With r2SCAN+rVV10, we obtain for Pca2₁ ZrO2 with 6.25% Ti on the cation sites (film orientation (111), biaxial strain +2%, alloy model: one Zr30Ti2O64 SQS, domain state: single, tensor axes: 1 = long axis, 3 = P direction from the fluorite reference) (remark: not checked against measurements) a d33,f (clamped film, out-of-plane) of -0.55 pm/V.

Calculations on the model's 59 O atoms bonded to two Si in the amorphous SiO2 in a stack of SiO2 on the polar faces of 4H-SiC with PBEsol on HSE06 geometries (remark: atoms' shifts narrowly missed their lab check; one small model of the interface) yield an average initial-state binding-energy shift ΔE_B of the O 1s level from its mean in the interior of the amorphous SiO2 of 0.06 eV, a minimum initial-state O 1s core-level shift relative to the mean line inside the amorphous SiO2 of -0.27 eV and a max. initial-state O 1s BE shift (vs. mean BE inside the a-SiO2) of 0.53 eV.

Calculations on the Si–Au pair (neutral atoms, isolated) (state: lowest found, energy reference: free atoms) with scalar-relativistic MP2 (remark: not checked against measurements) yield a two-body interaction energy at 1.8 Å separation of -0.847 eV and a two-body interaction energy at 2 Å separation of -2.784 eV.

With r2SCAN+rVV10//rev-vdW-DF2, we obtain for the reaction Mo(CH3C(CH2)(CH3)N)* → Mo* + CH3C(CH2)(CH3)N* on Si-terminated hexagonal MoSi2(10-11) (remark: this method puts whole depositions too far uphill) an energy of reaction with all species adsorbed separately of 1.03 eV.

With r2SCAN, we obtain for Au on Al's site in CuAu-ordered GaAlAs2 (P-4m2) (an ordered alloy) a Q_Bader(Au), q = 0 of -0.23 e, a Q_Bader(Au), q = -1 of -0.27 e and a Q_Bader(Au), q = -2 of -0.32 e.

Calculations on the aqueous cleavage of the Si-C bond of SiF3-CH3 (a cluster model of a low-k organosilicate) by acid hydrolysis with H3O⁺ (6 further explicit waters, etchant at 1 mol/L, associative path) with LC-ωPBE-D3(BJ)/SMD//B3LYP-D4 (remark: this method missed its lab check; probably too high, as the hydronium must stay beside the bond) yield a G_rel of the reactant complex (RC) at 25 °C, with the infinitely separated reactants set to zero of 33.4 kJ mol⁻¹, a Gibbs free energy of the first transition state (Si-O bond formation and H transfer) relative to the separated reactants at 25 °C of 55.4 kJ mol⁻¹, a ΔG(separated reactants → intermediate adduct) at 25 °C of 54.0 kJ mol⁻¹, a G(TS2) − ΣG(isolated reactants) for Si–C bond breaking with H transfer at 25 °C of 154.9 kJ mol⁻¹ and a Gibbs energy ΔG of the post-reactive complex relative to the reactants at infinite separation (25 °C) of -55.7 kJ mol⁻¹.

Calculations on an isolated pair of neutral Be and Ag atoms (lowest electronic state found, relative to the separate atoms) with scalar-relativistic r2SCAN (remark: not checked against measurements) yield a two-body interaction energy at 0.4 Å separation of 757.4 eV, a two-body interaction energy at 0.45 Å separation of 549.0 eV, a two-body interaction energy at 0.5 Å separation of 409.1 eV, a two-body interaction energy at 0.6 Å separation of 241.2 eV, a two-body interaction energy at 0.7 Å separation of 147.1 eV and a two-body interaction energy at 0.8 Å separation of 88.97 eV.

With transition-state theory on HSE06-D3(BJ)//r2SCAN+rVV10, we obtain for the reaction NH2* + H2O2 → OOH* + NH3 (surface group's replacement) on amorphous Si2N2O with 1.7 NH2, 3.4 OH and 3.4 NH per nm² (1.18 nm² supercell) (remark: not checked against measurements; its edge-sharing tetrahedra may be unusually reactive; one patch of a glass that a learned potential made) a base-10 logarithm of the rate constant (s⁻¹) at 300 °C, with the adsorbed state as the initial state of 3.9 and a base-10 logarithm of the rate constant (s⁻¹) at 400 °C, with the adsorbed state as the initial state of 4.9.

Calculations on NH2 on Mo(110) with 1.1 preadsorbed C6H6 per nm² (supercell area of 1.75 nm²) with rev-vdW-DF2 yield a q_Bader(ads) of -0.53 e, a work function shift upon adsorption of -0.15 eV and a largest harmonic frequency of the adsorbed species of 3396 cm⁻¹.

Calculations on CCCCC(a) → CCC(a) + C2(a), NiSi(111), Ni/Si termination with r2SCAN+rVV10//rev-vdW-DF2 (remark: the same calculation in rev-vdW-DF2 missed its lab check; the surface itself rearranges) yield a forward activation barrier from the adsorbed reactant of 1.07 eV.

Calculations on the reaction SiH4(g) → SiH3* + H* (dissociative adsorption) at the two atoms of one dimer (bare Ge and bare Ge) on clean Si(001)-2×1, with its top layer of Ge (2.36 nm² cell) with rev-vdW-DF2//r2SCAN+rVV10 (remark: not checked against measurements) yield an E_ads of the unreacted molecule (negative = bound) of -0.30 eV and an overall reaction energy, from the separated reactants to the product of -1.28 eV.

With r2SCAN-D4//ωB97X-D3(BJ), we obtain for gaseous TiCl4(PH3) (name: tetrachloro(phosphine)titanium) (remark: not checked against measurements) a first vertical ionization energy of 9.66 eV, a vertical electron affinity (VEA) of 1.88 eV, an electron affinity (adiabatic) of 2.39 eV and a first VDE of the corresponding monoanion of 2.66 eV.

Calculations on cation-codoped polar orthorhombic ZrO2 containing Gd (6.25% of cation sites) and Ta (6.25% of cation sites) (stress-free, single Zr28Gd2Ta2O64 special quasirandom structure, collective polarization reversal through the nonpolar tetragonal intermediate) with LDA (remark: the same calculation in r2SCAN+rVV10 missed its lab check; probably an upper bound; real films switch at far lower fields) yield an intrinsic switching field from the maximum slope of the energy path, forward of 9.4 MV/cm and an E_c (intrinsic, max. path slope, backward) of 9.6 MV/cm.

With r2SCAN+rVV10, we obtain for (Zn, Zr)-codoped w-AlN with Zn on 12.5% and Zr on 12.5% of cation sites (0 GPa, Al36Zn6Zr6N48 quasirandom supercell, single configuration) an open-circuit longitudinal sound velocity along the c axis of 8.84 km/s.

Calculations on the gas-phase dissociative ionization e⁻ + 1,3-C4H6 → CH2CHCCH2 + H⁺ + 2 e⁻ (parent molecule: 1,3-butadiene) with PBE0-D3(BJ)//ωB97X-D3(BJ) yield a thermochemical reaction threshold ΔE(0 K) of 17.67 eV.

Calculations on gaseous TaCl3 (name: tantalum trichloride) with B2GP-PLYP-D3(BJ)//ωB97X-D3(BJ) (remark: not checked against measurements; a ground state's spin is unsure) yield a first vertical ionization energy of 7.61 eV, an adiabatic ionization potential of 7.50 eV, an electron affinity (adiabatic) of 1.24 eV and a first VDE of the corresponding monoanion of 1.70 eV.

Calculations on the initial uptake of bis(ethylbenzene)molybdenum with no inhibitor on clean Mo(110) vs. AlN(0001) with 75% of the top-layer Al atoms capped by NH2 and the other 25% by NH3 (precursor gas at 10 Pa) with transition-state theory on optB88-vdW//r2SCAN+rVV10 (no better than guessing on published processes) (remark: r2SCAN+rVV10 missed its lab check on sticking probabilities; first steps on ideal surfaces, not a film's selectivity; this approach missed its lab check on selectivity; uptake on AlN is rough; uptake on Mo(110) may be too high) yield a log10 of the Mo(110)/AlN uptake rate ratio at 150 °C of 12.1, a log10 of the Mo(110)/AlN uptake rate ratio at 250 °C of 11.1 and a log10 of the Mo(110)/AlN uptake rate ratio at 350 °C of 10.4.

Calculations on the reaction [C2H3O2]* + HfCl4 → Cl* + [C2H3O2]HfCl3* at a full inhibitor layer of acetic acid (bound by AcOH + OH* → C2H3O2* + H2O; 3.8 per nm²), less one molecule per cell, on disordered RuO2 layer on Ru(0001), with 3.8 OH per nm² (a model of ruthenium's native oxide) (1.57 nm² cell, gas at 10 Pa) with transition-state theory on optB88-vdW//r2SCAN+rVV10 (remark: not checked against measurements; its electronic state is in doubt; one patch of a glass that a learned potential made; the reference layer relaxed to a lower form; with estimated vibrations) yield a log k (base 10, k in s⁻¹) for the surface reaction from the adsorbed state at 250 °C of 7.4.

Calculations on a vacuum-separated Hf0.5Zr0.5O2 (010) slab containing 6 cation planes and constructed from the non-centrosymmetric orthorhombic structure (space group Pca2_1) (c as the polar axis, Hf and Zr alternating plane by plane, each face of the 27 Å² slab cell carrying 1 × (NH instead of O)) with r2SCAN+rVV10 (remark: not checked against measurements) yield a specific surface energy (mean of both faces, relative to the crystal and free NH3 and H2O at 0 K) of 2.92 J/m^2, an energy measured from bulk monoclinic (P21/c) and reservoirs of free NH3 and H2O at 0 K of 845.3 meV per cation, a parent-crystal ΔE vs. bulk monoclinic (P21/c) of 38.7 meV per cation and an energy per O-to-NH exchange on the clean film by reaction with NH3 and loss of H2O (products minus reactants) of 1.190 eV.

With PBEsol on rescaled r2SCAN geometries, we obtain for the point defect F_i in tantalum silicide (TaSi2) (P6222) (minimum-energy configuration, F uptake from F2 gas) (remark: not checked against measurements) an E_sol (no ZPE) of 1.05 eV and an impurity solution energy after r2SCAN zero-point correction of 1.09 eV.

With HSE06, we obtain for the point defect Ge_i in Ge (at the measured lattice, charge +1, spin 1/2, about Cs symmetry, nucleus: Ge with 6 Ge at 2.47 to 2.88 Å, part of the defect, 2.49 Å from the atom with the most spin) (remark: this charge is never the stable one; the isotropic part lacks core polarization) an a_iso(⁷³Ge) of 3.91 MHz and a ⁷³Ge dipolar hyperfine constant T (A∥ = a_iso + 2T) of -4.97 MHz.

With transition-state theory on optB88-vdW//r2SCAN+rVV10, we obtain for the reaction [C6H4N3]* + Mo(CO)6 → [C6H4N3]Mo(CO)5* + CO at a full inhibitor layer of benzotriazole (bound by benzotriazole + OH* → C6H4N3* + H2O; 2.1 per nm²), less one molecule per cell, on a-SiO2 slab with 4.1 surface OH per nm² (1.45 nm² supercell, gas pressure 10 Pa) (remark: not checked against measurements; from a constrained structure, not a true saddle; one patch of a glass that a learned potential made; the reference layer relaxed to a lower form; the slab has a lower form; with estimated vibrations) a log10 of the net rate per site in s⁻¹ at 150 °C, ignoring competing reactions of -8.5, a log10 of the net rate per site in s⁻¹ at 250 °C, ignoring competing reactions of -6.8 and a log10 of the net rate per site in s⁻¹ at 350 °C, ignoring competing reactions of -5.6.

With ωB97M-V without VV10//ωB97X-D3(BJ), we obtain for gaseous Mo(O)Et (name: ethyloxomolybdenum) (remark: not checked against measurements) a static isotropic electronic polarizability α_iso of 11.5 Å³.

With PBEsol + Boltzmann transport with a constant mean free path, we obtain for zirconium lead telluride (Zr5Pb3Te) (P63/mcm) (relaxed using the r2SCAN functional) (remark: not checked against measurements) an orbital magnetoresistance with the field perpendicular to the current (three-axis average, field × mean free path = 100 T nm) of 3.2 %, an orbital magnetoresistance with the field perpendicular to the current (three-axis average, field × mean free path = 1000 T nm) of 110 %, a longitudinal Lorentz-force magnetoresistance Δρ/ρ_0 (three-axis mean, B × mean free path = 100 T nm) of 1.5 % and a longitudinal Lorentz-force magnetoresistance Δρ/ρ_0 (three-axis mean, B × mean free path = 1000 T nm) of 35 %.

Calculations on the point defect Re_Si in β-Si3N4 (P63/m) (μ_tot(q = 0) = 1 μB, μ_tot(q = -1) = 0 μB) with DD-r2SCAN (remark: such values missed their lab check) yield a FWHM at 0 K of the luminescence from electron capture by a centre of charge 0 of 0.50 eV and an emission linewidth at 0 K for hole capture by the -1 charge state of 0.50 eV.

With LAK, we obtain for V_O in an o-phase Hf0.5Zr0.5O2 MIM capacitor (TiN(111) electrodes, 5.6 added O per nm²) (1.3 Å from the outermost electrode layer at interface 2, site with 3 Ti + 1 Zr nearest neighbours, areal density 6.3×10¹³ cm⁻²) (remark: one site in one model; the oxide holds a little charge at the Fermi level; only its sign was checked against measurements) a change in n-type Schottky barrier height, ΔSBH_n (positive with rising EWF) of 0.02 eV.

With ωB97M-V//ωB97X-D3(BJ), we obtain for the gas-phase dissociation TeMe(SiH3)⁺ → TeMe + SiH3⁺ (remark: not checked against measurements) a D(0 K) of 2.58 eV.

Calculations on the gas-phase dissociation Ir(EtCp)(CO)2⁺ → Ir(CO)2 + EtCp⁺ with ωB97M-V//ωB97X-D3(BJ) (remark: not checked against measurements; a ground state's spin is unsure) yield a D(0 K) of 4.82 eV.

With r2SCAN+rVV10, we obtain for NH3 adsorbed on chlorinated rutile TiO2(110), with 2.6 terminal Cl and 2.6 bridging Cl per nm² (coverage 0.87 per nm², intact) a length of the shortest adsorbate-to-surface N-Ti bond of 2.20 angstrom, a d_min(H···Cl) for N-H···Cl hydrogen bonds donated by the adsorbate of 2.33 angstrom and a maximum adsorption-induced N–H bond length change of 0.008 angstrom.

Calculations on the gas-phase dissociative electron attachment e⁻ + SnMe(OMe)2 → SnMe(OMe) + OCH3⁻ with ωB97M-V//ωB97X-D3(BJ) (remark: not checked against measurements) yield a thermochemical reaction threshold ΔE(0 K) of 0.30 eV.

Calculations on the TaC/GaN/TaC stack in short circuit ((0001)-oriented wurtzite film, C-terminated (111) electrodes) (8 cation planes thick, rock-salt TaC strained to fit the film, single domain, at the interface that the polarization points away from) with r2SCAN+rVV10 (remark: not checked against measurements; an interface reacted) yield a distance along the interface normal from the film's last cations to the 1st electrode layer of 0.83 angstrom, a buckling Δz of the first electrode plane of 0.00 angstrom, a QTAIM charge per unit area on the closer half of the electrode of 7.32 e/nm², an average net Bader charge of the outermost N in the film of -1.50 e and a largest outward offset of the film's N from its terminal cation layer of 2.21 angstrom.

With scalar-relativistic CCSD(T), we obtain for the O–Ni pair (neutral atoms, isolated) (state: lowest found, energy reference: free atoms) (remark: not checked against measurements) a two-body interaction energy at 0.9 Å separation of 40.34 eV, a two-body interaction energy at 1 Å separation of 21.93 eV, a two-body interaction energy at 1.1 Å separation of 10.47 eV, a two-body interaction energy at 1.2 Å separation of 3.550 eV, a two-body interaction energy at 1.3 Å separation of -0.442 eV and a two-body interaction energy at 1.4 Å separation of -2.579 eV.